First-principles data

| Crystal | Space group | Case | Functional | ¹¹⁹Sn isomer shift [mm/s] |
|---|---|---|---|---|
| AgInSn2S6 | C2/m | element: Sn | r²SCAN, calibrated | 1.18 |
| ScCoSn | P42/mmc | element: Sn | r²SCAN, calibrated | 1.74 |